First-principles data

As measured, SrO (Fm-3m) has a formation enthalpy of -592 kJ/mol (298 K). We ran LDA on zinc-blende SrO and found that its formation energy per atom is -2.9 eV/atom.

We ran revTPSS on SnSi5 [Imm2, #44] (at 1 GPa) (remark: doubtful: the gap is so narrow that the bands may be inverted) and found that its electron band mass is 0.26 m_0.

When VTiC2 [R-3m, #166] (+3.38% shear strain between [1-100] and [0001]) is calculated with MS2, the computed VBM–CBM gap is 0.0 eV.

When Mg2KRbF6 [P4/mmm, #123] (-0.8% biaxial strain in the (001) plane) is calculated with GGA-PBEsol, the total energy per atom referenced to zero strain is 1.120 meV atom⁻¹ and the half-trace of the in-plane stress tensor (compression negative) is -1.265 GPa.

When Ni4CoSi10 [C2/m, #12] is calculated with GGA-PBEsol, the formation energy per atom is -0.5 eV/atom.

When AuIn2Sb3 [Imm2, #44] is calculated with PET-OMat-S (machine-learned potential), the atomic volume is 34 Å3/atom.

We ran PET-OMat-S (machine-learned potential) on B4N3P [Cm, #8] (+1.5% biaxial strain in the (001) plane, other dimensions held) and found that its total energy per atom referenced to zero strain is 6.959 meV atom⁻¹ and its half-trace of the in-plane stress tensor (compression negative) is 9.631 GPa.

When LiSbS2 [R-3m, #166] is calculated with GGA-PBEsol, the atomic volume is 20 Å3/atom.